DFT results

## CsYSe4 [P4/nbm]
r2SCAN+rVV10 results
electrons per atom (filled shells, Cs 5p): 6.0
band centre from the valence band top (filled shells, Cs 5p): -9.19 eV
electrons per atom (filled shells, Y 4d): 1.8
electrons per atom (filled shells, Se 4p): 4.5
band centre from the valence band top (filled shells, Se 4p): -3.20 eV

## Y4AgIn [P4/mmm]
DFT-r2SCAN results
electrons per atom (filled shells, In 5p): 2.3
band centre from the Fermi level (filled shells, In 5p): -1.92 eV

## Co₃Ni₂Ga₃ [No. 6]
DFT-r2SCAN results
electrons per atom (filled shells, Co 3d): 7.8
band centre from the Fermi level (filled shells, Co 3d): -2.72 eV
electrons per atom (filled shells, Ni 3d): 8.9
band centre from the Fermi level (filled shells, Ni 3d): -2.28 eV
electrons per atom (filled shells, Ga 4s): 1.2
band centre from the Fermi level (filled shells, Ga 4s): -7.81 eV

## BaAc₂Pu₃Te₆ [No. 12]
r2SCAN+rVV10 results
electrons per atom (filled shells, Pu 5f): 5.7
band centre from the Fermi level (filled shells, Pu 5f): -0.76 eV
electrons per atom (filled shells, Te 5s): 1.6
band centre from the Fermi level (filled shells, Te 5s): -12.07 eV
electrons per atom (filled shells, Te 5p): 4.4
band centre from the Fermi level (filled shells, Te 5p): -3.81 eV